Relaxed structures from a DFT study of a Si vacancy near the interface of Hf0.5Zr0.5O2/SiO2 on Si(001)

They can include metastable forms and reference structures, such as a clean host or a free molecule. Learned potentials proposed many of the starting structures, and made any amorphous part.

A periodic cell (H4Hf17O130Si121Zr16, charge +2), relaxed in r2SCAN:
288
Lattice="10.8885 0 0 0 10.8885 0 1.0861 -0.355 38.0228" pbc="T T T"
O 2.884 2.667 0.177
O 8.353 8.042 0.243
Si 4.057 3.799 0.282
Si 9.486 9.207 0.262
Si 1.612 1.673 0.4
Si 2.032 6.988 0.356
Si 4.139 9.33 0.415
Si 7.537 1.737 0.545
Si 7.227 6.901 0.495
Si 9.212 3.515 0.593
Si 0.274 8.082 1.544
Si 2.853 -0.011 1.611
Si 5.707 2.717 1.655
Si 3.048 5.401 1.722
Si 5.66 8.129 1.747
Si 8.505 10.847 1.711
Si 8.337 5.31 1.803
Si 0.124 2.696 1.852
Si 4.302 1.311 2.973
Si 9.816 6.721 2.993
Si 1.567 9.461 3
Si 7.064 9.504 3.045
Si 1.587 4.085 3.067
Si 4.369 6.735 3.128
Si 9.814 1.222 3.192
Si 6.965 4.023 3.172
Si 2.958 2.667 4.378
Si 0.237 5.411 4.444
Si 2.946 8.118 4.399
Si 8.435 8.094 4.369
Si 5.659 10.842 4.388
Si 8.392 2.622 4.463
Si 5.678 5.395 4.531
Si 0.292 10.765 4.494
Si 1.64 1.298 5.796
Si 7.008 1.28 5.795
Si 4.282 4.012 5.8
Si 9.777 4.009 5.802
Si 1.591 6.766 5.782
Si 7.088 6.762 5.805
Si 9.767 9.426 5.793
Si 4.319 9.473 5.779
Si 5.659 2.651 7.142
Si 2.943 5.402 7.132
Si 8.402 10.8 7.133
Si 2.98 -0.055 7.179
Si 0.273 2.651 7.169
Si 8.408 5.363 7.171
Si 0.231 8.082 7.162
Si 5.698 8.109 7.154
Si 4.357 1.302 8.545
Si 9.76 1.277 8.494
Si 1.664 4.023 8.531
Si 7.008 3.999 8.514
Si 4.309 6.736 8.503
Si 9.779 6.707 8.53
Si 1.596 9.44 8.506
Si 7.064 9.457 8.524
Si 11.094 10.769 9.848
Si 5.733 -0.057 9.883
Si 8.36 2.616 9.85
Si 3.061 2.705 9.927
Si 5.614 5.336 9.881
Si 0.285 5.376 9.864
Si 2.981 8.112 9.881
Si 8.428 8.064 9.905
Si 1.606 1.293 11.079
Si 9.74 3.988 11.147
Si 1.623 6.746 11.245
Si 6.888 6.763 11.209
Si 4.356 9.504 11.22
Si 7.074 1.254 11.309
Si 9.758 9.415 11.296
Si 4.429 4.017 11.462
Si 8.599 5.684 12.274
Si 11.074 2.529 12.422
Si 3.032 0.085 12.459
Si 11.196 8.115 12.636
Si 2.87 5.371 12.691
Si 5.661 8.157 12.665
Si 8.362 10.709 12.69
Si 5.92 2.629 12.843
Si 1.345 3.956 13.816
Si 1.684 9.632 13.796
Si 9.748 1.232 13.915
O 7.102 3.316 13.857
Si 4.317 1.343 14.029
Si 9.738 6.783 13.97
Si 4.085 6.974 13.992
Si 6.973 9.44 14.189
Si 8.45 2.956 14.8
Si 10.234 4.675 14.855
Si 0.542 0.197 15.233
Si 2.598 2.536 15.158
Si 3.247 8.838 15.334
Si 5.107 10.406 15.334
Si 8.22 7.812 15.466
Si 5.52 6.234 15.595
O 1.582 1.37 15.685
O 7.057 6.623 15.704
O 7.982 2.508 16.294
H 10.557 4.826 16.271
O 3.067 3.377 16.46
O 11.16 10.263 16.611
H 5.445 -0.104 16.734
O 2.454 8.691 16.771
O 4.917 5.692 16.938
O 8.849 8.084 16.944
Si 1.245 9.421 17.634
O 6.404 3.755 17.818
Si 7.784 2.883 17.883
Si 2.559 3.422 18.016
O 10.035 5.998 18.02
O 1.05 4.041 18.061
Si 9.733 7.564 18.243
O 9.201 3.569 18.312
Si 5.237 4.769 18.268
O 11.161 8.316 18.273
O 2.643 1.933 18.591
Si 10.48 4.555 18.639
O 3.774 4.256 18.723
O 7.402 1.65 18.838
O 1.938 10.326 18.76
O 5.903 5.7 19.377
Si 2.046 0.83 19.612
O 8.912 7.832 19.623
O 11.434 1.354 19.942
O 6.609 10.24 19.94
Si 7.464 0.732 20.2
O 10.693 4.751 20.202
O 9.063 0.439 20.37
O 2.927 0.674 20.937
Si 6.388 5.331 20.895
Si 10.323 1.138 21.079
O 7.836 4.665 21.072
Si 9.187 8.128 21.217
Hf 6.002 8.971 21.321
O 5.297 4.269 21.485
O 6.394 6.824 21.537
O 10.421 9.052 21.453
O 7.005 1.389 21.592
O 3.28 5.865 21.661
O 10.005 2.525 21.919
Zr 9.723 4.577 21.875
O 4.165 8.349 21.898
O 7.876 8.761 22.041
O 9.327 6.732 22.082
O 1.571 7.796 22.129
O 2.859 3.247 22.204
Si 3.893 4.475 22.233
O 10.903 0.352 22.373
Si 3.036 7.289 22.378
O 5.368 10.426 22.575
Hf 3.18 1.159 22.866
Zr 0.68 9.311 23.105
O 11.318 4.902 23.17
O 2.56 10.073 23.324
Zr 7.6 6.795 23.39
Hf 6.548 1.001 23.535
O 4.9 2.09 23.624
O 1.561 1.895 23.736
O 6.473 5.159 23.8
O 3.824 4.735 23.875
Hf 10.412 1.625 23.996
O 8.383 2.073 24
O 8.865 4.97 23.95
O 3.343 7.306 24.052
O 5.883 7.743 24.102
Hf 1.865 3.899 24.207
Zr 4.433 9.317 24.155
O 11.487 7.892 24.666
O 10.628 -0.185 24.786
Zr 10.438 6.085 24.803
O 8.761 7.544 24.861
O 6.274 10.253 24.862
Zr 7.499 3.715 25.022
Hf 5.036 6.039 24.998
O 3.737 0.439 25.129
O 10.99 3.171 25.29
O 1.409 5.545 25.512
O 6.565 1.762 25.592
O 2.709 3.079 25.925
O 5.598 4.146 25.881
Zr 4.589 2.317 26.013
Hf 2.148 7.395 26.018
O 3.713 8.823 26.057
O 6.727 6.309 26.34
O 3.771 6.117 26.548
O 8.637 9.765 26.59
O 9.799 6.041 26.682
Zr 6.811 -0.239 26.772
Hf 10.522 10.497 26.823
O 1.471 0.842 26.918
O 7.999 3.774 26.934
Hf 8.301 7.618 26.866
O 1.242 9.157 26.912
Zr 3.02 10.505 26.959
O 9.945 1.531 27.072
Hf 0.925 2.775 27.18
O 4.791 0.73 27.436
O 6.511 8.798 27.619
Zr 6.474 4.904 27.881
O 4.988 3.335 28.144
O 1.86 6.924 28.081
O 7.351 1.097 28.225
O 9.913 7.935 28.175
O 10.397 3.954 28.265
Hf 8.875 2.535 28.437
O 2.284 3.774 28.372
Zr 3.264 5.549 28.52
O 7.987 6.156 28.597
Hf 9.923 5.876 28.852
O 5.183 6.327 28.897
O 2.766 9.703 28.939
O 10.601 10.374 28.92
Zr 11.677 8.545 29.055
Zr 5.666 1.763 29.279
O 0.91 1.895 29.424
Hf 5.771 8.28 29.447
O 7.26 3.458 29.454
O 5.44 10.432 29.767
O 3.74 1.473 29.935
O 11.091 6.925 30.209
O 9.245 1.903 30.336
Hf 2.374 2.943 30.266
O 2.972 5.064 30.433
O 7.362 8.145 30.46
Hf 3.609 10.337 30.582
Zr 10.88 0.515 30.658
O 9.527 4.688 30.813
O 4.398 8.424 30.944
O 0.884 9.373 30.975
O 5.823 2.522 31.316
Zr 7.901 3.253 31.47
O 1.983 0.861 31.674
O 1.046 3.702 31.683
Si 10.571 4.506 32.024
Si 7.704 8.404 32.017
O 3.474 3.335 32.172
O 7.084 4.961 32.163
Hf 11.159 7.858 32.217
O 2.391 7.206 32.333
O 9.169 7.858 32.292
O 7.463 9.963 32.346
O 9.878 0.132 32.377
Zr 2.51 5.169 32.531
Si 4.827 2.588 32.603
O 7.778 1.712 32.718
O 11.214 5.809 32.717
O 3.225 9.827 32.756
O 6.503 7.611 32.873
Si 8.392 0.25 32.991
O 4.289 1.101 33
O 4.737 5.945 33.041
Hf 4.062 7.943 33.02
Si 2.771 0.467 33.062
O 9.782 3.572 33.138
Si 6.382 5.954 33.19
O 5.439 3.314 33.936
O 11.208 8.694 34.025
O 1.947 0.756 34.39
O 2.438 5.186 34.501
O 8.235 0.041 34.614
O 7.192 5.828 34.607
Si 9.998 3.412 34.79
O 3.42 7.611 34.895
O 11.52 2.857 35.16
O 8.812 2.477 35.339
O 3.495 2.525 35.44
O 9.649 4.879 35.366
O 9.272 7.438 35.355
Si 10.77 8.108 35.447
Si 1.968 1.93 35.514
Si 5.12 2.784 35.454
Si 2.457 6.444 35.514
Si 7.817 1.221 35.627
O 6.209 1.564 35.621
Si 8.501 6.027 35.553
O 11.842 6.963 35.846
O 5.449 3.781 36.717
O 10.814 9.19 36.702
O 1.881 1.234 36.988
O 2.9 5.855 36.977
O 8.17 0.745 37.132
O 7.892 5.942 37.068
H 5.883 9.549 37.236
H 10.8 3.607 37.302
O 4.142 7.839 37.981

A periodic cell (H4Hf17O130Si121Zr16, charge +2), relaxed in r2SCAN:
288
Lattice="10.8885 0 0 0 10.8885 0 1.0861 -0.355 38.0228" pbc="T T T"
O 2.868 2.713 0.212
Si 9.482 9.246 0.25
Si 4.049 3.835 0.275
Si 2.03 7.028 0.35
O 8.343 8.091 0.27
Si 1.6 1.712 0.404
Si 4.136 9.378 0.443
Si 7.223 6.939 0.489
Si 7.528 1.78 0.551
Si 9.208 3.561 0.606
Si 0.267 8.122 1.58
Si 2.845 0.035 1.656
Si 8.493 0 1.74
Si 5.695 2.758 1.693
Si 3.038 5.44 1.748
Si 8.332 5.351 1.831
Si 5.656 8.165 1.778
Si 0.111 2.734 1.881
Si 4.29 1.355 3.01
Si 9.805 6.766 3.022
Si 1.548 9.508 3.035
Si 1.578 4.124 3.087
Si 7.055 9.542 3.072
Si 9.794 1.268 3.223
Si 6.949 4.078 3.2
Si 4.352 6.779 3.154
Si 5.65 -0.004 4.441
Si 2.944 2.712 4.437
Si 8.421 8.135 4.427
Si 8.364 2.67 4.512
Si 0.227 5.449 4.492
Si 2.93 8.164 4.453
Si 0.264 10.808 4.55
Si 5.659 5.446 4.588
Si 1.613 1.345 5.846
Si 9.744 4.064 5.837
Si 1.588 6.799 5.834
Si 4.305 9.518 5.828
Si 7.007 1.307 5.854
Si 4.281 4.047 5.851
Si 7.062 6.822 5.871
Si 9.748 9.462 5.851
Si 2.963 -0.01 7.239
Si 0.216 2.696 7.221
Si 5.66 2.687 7.214
Si 2.951 5.435 7.209
Si 8.389 5.416 7.247
Si 0.209 8.11 7.229
Si 8.375 10.817 7.229
Si 5.684 8.186 7.255
Si 1.589 4.084 8.549
Si 1.574 9.482 8.549
Si 4.343 1.343 8.604
Si 9.714 1.319 8.567
Si 7.011 4.032 8.586
Si 4.335 6.767 8.581
Si 9.73 6.783 8.614
Si 7.043 9.514 8.687
Si 11.051 -0.092 9.909
Si 2.967 2.738 9.916
Si 11.12 5.424 9.932
Si 2.97 8.153 9.921
Si 8.351 2.663 9.982
Si 5.676 5.387 9.992
Si 5.723 0.077 10.064
Si 8.355 8.06 10.082
Si 1.621 1.27 11.113
Si 9.773 4.019 11.232
Si 1.56 6.831 11.261
Si 4.403 9.46 11.27
Si 4.27 4.095 11.369
Si 9.668 9.528 11.386
Si 7.063 6.571 11.483
Si 6.997 1.494 11.571
Si 11.114 2.533 12.447
Si 3.026 0.023 12.489
Si 2.884 5.508 12.665
Si 5.667 8.057 12.72
Si 11.118 8.181 12.667
Si 8.285 -0.053 12.87
Si 8.535 5.14 12.879
Si 5.53 2.942 13.032
Si 1.503 3.966 13.731
Si 1.652 9.623 13.827
Si 9.751 1.397 14.012
Si 9.846 6.736 13.999
Si 4.273 1.246 14.071
Si 4.167 6.868 14.127
O 5.887 4.083 14.227
Si 6.947 9.34 14.254
Si 8.983 3.43 14.975
Si 10.85 4.98 15.138
Si 0.504 0.215 15.241
Si 2.596 2.482 15.155
Si 5.704 5.448 15.168
Si 3.207 8.727 15.329
O 7.131 6.24 15.363
Si 8.144 7.547 15.428
Si 5.073 10.311 15.38
O 1.513 1.401 15.723
O 8.086 2.964 16.279
H 0.748 5.367 16.319
O 3.042 3.359 16.433
O 11.103 10.228 16.583
O 5.212 5.164 16.673
O 2.368 8.585 16.747
H 5.382 -0.152 16.773
O 8.646 7.819 16.965
Si 1.158 9.327 17.581
Si 7.923 2.82 17.924
Si 2.62 3.352 18.006
O 10 5.838 17.992
O 6.501 3.52 18.22
O 1.116 3.96 18.154
Si 5.334 4.628 18.192
Si 9.645 7.405 18.206
O 11.039 8.223 18.173
O 2.705 1.831 18.515
O 9.343 3.396 18.486
O 7.653 1.378 18.612
O 3.844 4.187 18.677
Si 10.553 4.479 18.709
O 1.861 10.224 18.717
O 5.888 5.706 19.263
Si 2.05 0.745 19.517
O 8.901 7.688 19.63
O 6.679 10.113 19.84
O 0.579 1.331 19.873
Si 7.556 0.595 20.06
O 10.763 4.813 20.251
O 9.133 0.296 20.369
O 2.937 0.574 20.84
Si 6.391 5.293 20.77
Si 10.376 1.072 21.018
O 7.848 4.641 20.983
Si 9.194 8.04 21.203
Hf 6.027 8.876 21.226
O 7.04 1.309 21.423
O 5.324 4.229 21.41
O 10.419 8.977 21.443
O 6.394 6.753 21.489
O 3.294 5.8 21.648
O 10.03 2.46 21.843
Zr 9.699 4.509 21.843
O 4.191 8.283 21.895
O 7.874 8.683 22.007
O 2.885 3.182 22.115
O 9.34 6.666 22.101
O 1.589 7.725 22.108
Si 3.924 4.403 22.174
O 10.999 0.309 22.309
Si 3.055 7.222 22.361
O 5.438 10.336 22.485
Hf 3.153 1.089 22.744
O 11.311 4.846 23.136
Zr 0.701 9.253 23.062
O 2.584 10.012 23.242
Hf 6.61 0.942 23.384
Zr 7.587 6.715 23.358
O 4.916 1.988 23.5
O 1.593 1.867 23.684
O 3.863 4.617 23.838
O 6.476 5.066 23.813
Hf 10.444 1.581 23.927
O 8.418 2.026 23.91
O 8.869 4.917 23.927
O 3.361 7.227 24.032
O 5.89 7.665 24.091
Zr 4.466 9.255 24.082
Hf 1.86 3.873 24.159
O 11.499 7.87 24.647
O 10.647 -0.213 24.742
Zr 10.447 6.068 24.743
O 8.751 7.512 24.813
O 6.281 10.242 24.79
O 3.723 0.379 25.025
Zr 7.519 3.656 25.026
Hf 5.042 5.965 24.99
O 11.001 3.11 25.247
O 6.595 1.736 25.465
O 1.412 5.513 25.462
Zr 4.556 2.244 25.692
O 2.711 3.05 25.89
O 5.593 4.067 25.937
Hf 2.168 7.361 26.007
O 3.725 8.814 26.002
O 6.729 6.303 26.329
O 3.78 6.088 26.526
O 8.648 9.78 26.527
O 9.803 6.026 26.628
Zr 6.852 -0.205 26.692
Hf 8.317 7.62 26.811
Hf 10.551 10.473 26.786
O 1.479 0.822 26.877
O 8.003 3.77 26.932
O 1.284 9.152 26.876
Zr 3.047 10.51 26.904
O 9.949 1.5 27.06
Hf 0.936 2.76 27.146
O 4.731 0.924 27.327
O 6.523 8.854 27.561
Zr 6.508 4.958 27.915
O 1.889 6.896 28.053
O 9.969 7.95 28.077
O 7.287 1.166 28.156
O 10.399 3.944 28.228
O 2.25 3.788 28.346
Hf 8.888 2.525 28.411
O 4.911 3.693 28.478
Zr 3.364 5.505 28.514
O 8.04 6.196 28.585
Hf 9.972 5.886 28.783
O 5.218 6.449 28.877
O 2.8 9.72 28.891
O 10.631 10.362 28.889
Zr 0.84 8.539 29.006
Zr 5.619 1.895 29.214
O 0.914 1.895 29.409
O 7.304 3.477 29.442
Hf 5.789 8.38 29.406
O 5.412 10.503 29.681
O 3.734 1.518 29.917
Hf 2.365 2.982 30.233
O 11.08 6.957 30.175
O 9.246 1.875 30.312
O 2.903 5.126 30.416
O 7.39 8.242 30.417
Hf 3.603 10.378 30.547
Zr 10.895 0.509 30.624
O 9.561 4.673 30.799
O 4.438 8.499 30.944
O 0.945 9.383 30.937
O 5.863 2.504 31.304
Zr 7.932 3.253 31.446
O 1.991 0.881 31.662
O 1.072 3.699 31.708
Si 10.598 4.519 32.017
Si 7.726 8.443 31.982
O 3.528 3.392 32.112
O 7.102 4.958 32.156
Hf 11.178 7.882 32.173
O 2.415 7.238 32.317
O 9.19 7.891 32.259
O 9.906 0.125 32.364
O 7.476 9.989 32.37
Zr 2.536 5.199 32.51
Si 4.851 2.615 32.574
O 7.83 1.74 32.737
O 11.239 5.837 32.686
O 6.532 7.625 32.824
O 3.239 9.86 32.76
Si 8.428 0.269 32.992
O 4.284 1.149 33.004
O 4.757 5.976 33.024
Hf 4.085 7.982 32.988
Si 2.776 0.495 33.05
O 9.808 3.608 33.152
Si 6.404 5.977 33.16
O 5.446 3.34 33.923
O 11.221 8.711 34.002
O 1.952 0.794 34.384
O 2.452 5.221 34.495
O 8.282 0.072 34.625
O 7.207 5.865 34.59
Si 10.015 3.451 34.795
O 3.448 7.648 34.884
O 11.535 2.897 35.183
O 8.835 2.516 35.363
Si 5.133 2.806 35.435
O 9.661 4.916 35.381
O 9.287 7.472 35.36
Si 10.788 8.137 35.425
Si 1.979 1.96 35.509
O 3.51 2.547 35.455
Si 8.51 6.063 35.54
Si 2.48 6.486 35.492
Si 7.84 1.256 35.62
O 6.23 1.595 35.611
O 11.867 7.007 35.849
O 5.454 3.797 36.716
O 10.819 9.218 36.697
O 1.886 1.265 36.992
O 2.917 5.903 36.972
O 8.165 0.789 37.143
O 7.895 5.988 37.063
H 10.805 3.656 37.321
H 5.873 9.603 37.264
O 4.135 7.89 38.015

A periodic cell (H4Hf17O130Si121Zr16, charge +1, net moment 1 μB), relaxed in r2SCAN:
288
Lattice="10.8885 0 0 0 10.8885 0 1.0861 -0.355 38.0228" pbc="T T T"
O 2.837 2.72 0.152
O 8.298 8.11 0.207
Si 9.447 9.26 0.25
Si 4.018 3.844 0.275
Si 1.574 1.72 0.398
Si 1.991 7.035 0.364
Si 4.091 9.379 0.406
Si 7.188 6.957 0.479
Si 7.496 1.788 0.553
Si 9.167 3.566 0.588
Si 0.224 8.132 1.528
Si 2.807 0.04 1.599
Si 5.656 2.766 1.641
Si 8.465 0.008 1.703
Si 3.01 5.448 1.713
Si 5.615 8.176 1.729
Si 0.081 2.746 1.839
Si 8.293 5.37 1.782
Si 4.251 1.362 2.962
Si 9.765 6.778 2.983
Si 1.51 9.516 2.982
Si 7.014 9.556 3.031
Si 1.537 4.14 3.056
Si 6.91 4.091 3.143
Si 4.323 6.789 3.117
Si 9.761 1.281 3.183
Si 5.603 0.004 4.368
Si 2.902 2.719 4.361
Si 8.323 2.691 4.427
Si 0.186 5.468 4.428
Si 8.382 8.149 4.354
Si 2.886 8.171 4.371
Si 5.625 5.45 4.522
Si 0.233 10.817 4.478
Si 6.953 1.343 5.762
Si 1.58 1.351 5.776
Si 4.228 4.059 5.782
Si 9.703 4.073 5.768
Si 1.54 6.825 5.765
Si 7.037 6.819 5.794
Si 4.257 9.52 5.751
Si 9.713 9.477 5.782
Si 2.912 -0.016 7.148
Si 8.336 -0.019 7.09
Si 5.599 2.696 7.122
Si 11.07 2.702 7.118
Si 2.888 5.453 7.109
Si 5.631 8.168 7.126
Si 8.363 5.432 7.163
Si 11.065 8.132 7.153
Si 4.275 1.343 8.513
Si 9.687 1.332 8.467
Si 1.535 4.101 8.46
Si 6.95 4.055 8.478
Si 4.256 6.789 8.481
Si 9.719 6.789 8.54
Si 1.537 9.494 8.501
Si 7.008 9.528 8.479
Si 11.009 -0.068 9.829
Si 2.88 2.724 9.807
Si 8.31 2.693 9.822
Si 5.593 5.41 9.845
Si 5.631 -0.038 9.854
Si 11.097 5.429 9.873
Si 2.92 8.149 9.866
Si 8.338 8.169 9.869
Si 1.508 1.328 11.083
Si 9.683 4.045 11.15
Si 1.573 6.794 11.248
Si 6.929 6.801 11.177
Si 4.327 9.479 11.24
Si 7.031 1.289 11.254
Si 4.205 4.102 11.259
Si 9.67 9.508 11.298
Si 2.924 0.044 12.407
Si 5.361 2.421 12.393
Si 10.986 2.589 12.431
Si 8.452 5.58 12.392
Si 11.107 8.16 12.599
Si 8.289 -0.063 12.74
Si 2.885 5.46 12.693
Si 5.656 8.103 12.668
Si 1.351 4.011 13.749
Si 1.619 9.604 13.802
Si 9.71 6.811 13.936
Si 4.194 1.282 14.034
Si 9.578 1.462 13.981
Si 4.37 6.71 14.108
Si 6.966 9.435 14.178
O 7.073 4.215 14.902
Si 10.474 4.901 15.014
Si 2.51 2.559 15.119
Si 0.44 0.233 15.213
Si 8.525 3.377 15.152
Si 3.263 8.66 15.248
Si 5.054 10.327 15.27
Si 6.113 5.505 15.368
Si 8.253 7.836 15.492
O 1.476 1.417 15.659
O 7.134 6.69 15.779
H 11.125 5.245 16.284
O 2.999 3.38 16.424
O 8.281 2.552 16.534
O 11.162 10.244 16.586
H 5.322 -0.109 16.665
O 5.29 5.185 16.719
O 2.443 8.61 16.692
O 8.922 8.109 16.967
Si 1.273 9.376 17.559
Si 2.614 3.423 18.005
Si 7.986 2.778 18.118
O 10.028 5.964 18.091
O 6.546 3.502 18.223
O 1.126 4.073 18.173
Si 5.385 4.62 18.227
Si 9.773 7.556 18.258
O 11.213 8.29 18.279
O 2.681 1.924 18.567
O 9.346 3.517 18.633
O 3.872 4.22 18.663
O 2.013 10.291 18.659
Si 10.579 4.59 18.778
O 7.699 1.4 18.874
O 5.942 5.672 19.321
Si 2.087 0.777 19.53
O 8.976 7.825 19.662
O 0.571 1.254 19.881
O 6.69 10.103 19.969
Si 7.588 0.553 20.252
O 10.832 4.879 20.326
O 9.157 0.223 20.555
Si 6.418 5.265 20.833
O 2.958 0.606 20.867
Si 10.429 1.038 21.09
O 7.869 4.605 21.058
Si 9.215 8.062 21.263
Hf 6.029 8.849 21.327
O 5.333 4.21 21.456
O 6.417 6.731 21.539
O 7.069 1.288 21.587
O 10.43 8.989 21.578
O 3.303 5.786 21.699
O 10.082 2.443 21.892
Zr 9.742 4.502 21.884
O 4.185 8.265 21.927
O 9.346 6.654 22.108
O 7.888 8.666 22.086
O 2.897 3.169 22.166
Si 3.934 4.39 22.221
O 1.59 7.705 22.187
O 11.117 0.321 22.371
Si 3.06 7.207 22.415
O 5.432 10.324 22.578
Hf 3.177 1.076 22.787
O 11.34 4.832 23.194
Zr 0.731 9.249 23.154
O 2.622 10 23.299
Zr 7.621 6.702 23.401
Hf 6.62 0.908 23.513
O 4.925 1.973 23.581
O 1.642 1.857 23.774
O 6.502 5.054 23.847
O 3.882 4.609 23.883
Hf 10.48 1.576 23.983
O 8.453 2.01 23.989
O 8.898 4.912 23.965
O 3.381 7.219 24.086
O 5.908 7.656 24.11
Hf 1.89 3.862 24.221
Zr 4.472 9.243 24.161
O 11.523 7.853 24.725
O 10.659 -0.229 24.785
Zr 10.474 6.05 24.804
O 8.782 7.502 24.855
O 6.296 10.203 24.882
Hf 5.067 5.955 25.024
O 3.749 0.354 25.101
Zr 7.546 3.645 25.062
O 11.021 3.104 25.298
O 6.617 1.717 25.54
O 1.436 5.496 25.524
Zr 4.571 2.233 25.765
O 2.735 3.043 25.956
O 5.619 4.055 25.964
Hf 2.194 7.343 26.071
O 3.746 8.793 26.079
O 6.749 6.292 26.353
O 3.81 6.066 26.566
O 8.66 9.766 26.581
O 9.817 6.005 26.676
Zr 6.861 -0.229 26.779
Hf 10.562 10.46 26.837
O 1.489 0.807 26.91
Hf 8.333 7.607 26.855
O 1.3 9.14 26.929
O 8.026 3.762 26.965
Zr 3.056 10.496 26.968
O 9.959 1.487 27.1
Hf 0.949 2.743 27.204
O 4.751 0.903 27.388
O 6.542 8.818 27.608
Zr 6.521 4.942 27.94
O 1.926 6.891 28.107
O 9.982 7.933 28.118
O 7.311 1.15 28.219
O 10.414 3.934 28.268
O 2.26 3.773 28.392
Hf 8.903 2.516 28.454
O 4.923 3.667 28.479
Zr 3.382 5.48 28.558
O 8.043 6.19 28.612
Hf 9.974 5.868 28.835
O 5.236 6.417 28.916
O 10.631 10.348 28.926
O 2.796 9.719 28.952
Zr 0.847 8.523 29.056
Zr 5.631 1.89 29.254
O 0.919 1.876 29.422
Hf 5.794 8.347 29.448
O 7.311 3.472 29.466
O 5.434 10.482 29.711
O 3.746 1.507 29.945
O 11.096 6.932 30.206
Hf 2.363 2.958 30.275
O 9.262 1.882 30.35
O 7.397 8.206 30.446
O 2.93 5.095 30.452
Hf 3.636 10.371 30.59
Zr 10.896 0.495 30.664
O 9.551 4.685 30.805
O 4.438 8.48 30.969
O 0.912 9.369 30.978
O 5.846 2.52 31.32
Zr 7.925 3.253 31.482
O 1.987 0.871 31.673
O 1.05 3.691 31.716
Si 10.581 4.514 32.029
Si 7.718 8.418 32.014
O 7.082 4.963 32.147
O 3.495 3.359 32.156
Hf 11.169 7.868 32.219
O 2.402 7.221 32.334
O 9.179 7.86 32.288
O 9.889 0.121 32.386
O 7.47 9.969 32.375
Zr 2.52 5.182 32.546
Si 4.837 2.601 32.596
O 7.797 1.717 32.729
O 11.226 5.82 32.715
O 6.511 7.614 32.846
O 3.225 9.843 32.772
Si 8.406 0.255 33.008
O 4.287 1.116 32.988
O 4.738 5.959 33.037
Hf 4.068 7.962 33.026
Si 2.769 0.481 33.066
O 9.765 3.6 33.139
Si 6.385 5.962 33.173
O 5.439 3.331 33.93
O 11.206 8.722 34.015
O 1.935 0.782 34.383
O 2.435 5.213 34.513
O 8.245 0.062 34.631
O 7.193 5.842 34.587
Si 9.983 3.441 34.795
O 3.421 7.632 34.897
O 11.507 2.886 35.145
O 8.793 2.509 35.337
O 9.264 7.467 35.333
O 3.482 2.548 35.418
O 9.642 4.911 35.364
Si 10.759 8.144 35.44
Si 1.953 1.958 35.507
Si 5.108 2.808 35.45
Si 8.492 6.06 35.545
Si 2.449 6.475 35.522
Si 7.805 1.248 35.632
O 6.194 1.584 35.61
O 11.832 7 35.836
O 5.428 3.812 36.704
O 10.794 9.232 36.686
O 1.853 1.267 36.977
O 2.875 5.888 36.985
O 7.864 5.988 37.048
O 8.146 0.784 37.137
H 5.829 9.595 37.222
H 10.749 3.637 37.288
O 4.089 7.891 37.969
